Computed values

| compound | space group | functional | second-order elastic constant C44 [GPa] | Poisson's ratio (Voigt–Reuss–Hill average) | polycrystalline longitudinal sound velocity [km s⁻¹] | aggregate shear-wave velocity V_S [km s⁻¹] | Debye temperature (elastic) [K] |
|---|---|---|---|---|---|---|---|
| CdZnSe2 | P3m1 | PET-OMAD-S (machine-learned potential) | 17.62 | 0.339 | 3.848 | 1.897 | 216.3 |
| NiZn₃ | Pm3̄m | GGA-PBEsol | 79.69 | 0.340 | 4.868 | 2.398 | 346.1 |